First-principles data

GFN1-xTB (tight binding) gives 2H-SiC (P63mc) (started as wurtzite) a B0 of 203 GPa. Experiment gives SiC (phase not stated) a bulk modulus of 224 GPa.
PBE+D3(BJ) predicts that InS (C2/m, monoclinic) has a B0 of 38 GPa.